Calculated properties

KNbTe2 in P-6m2 | r2SCAN+rVV10 | formation enthalpy -0.78 eV atom⁻¹
OsV in Pm-3m | DFT (r2SCAN) | cell volume per atom 13.6 Å³ per atom
lithium calcium germanate (Li2CaGeO4) in Pmn21 | DFT (r2SCAN) | d_h 2.4 pC/N | lowest principal piezoelectric d coefficient (E ∥ polar axis) -10.1 pC/N | max. piezoelectric shear coefficient d_shear 35.3 pC/N | maximum thickness-shear electromechanical coupling coefficient k² 18.2 %
TlY2C in P63/mmc | r2SCAN+rVV10 | total magnetic moment per atom 0.00 μ_B/atom
CsSb2ClF6 in Imm2 | hybrid DFT (HSE06) | calculated band gap 4.99 eV
CaBaNH in P63mc | r2SCAN+rVV10 | calculated E_g^dir 2.33 eV
K2ZnGeS4 in I-4 | DFT (r2SCAN) (remark: without LO-TO splitting) | highest-frequency Γ mode without LO–TO splitting 387 cm-1
Ca3SbH9B2 in P21, gap: HSE06, wavelength: 589, thickness: 500 | r2SCAN with independent particles and HSE06's gap, at 589 nm | real part of the refractive index at 589 nm (provided the direct gap exceeds the photon energy) 2.34 | birefringence Δn at 589 nm for a photon energy below the direct gap 0.030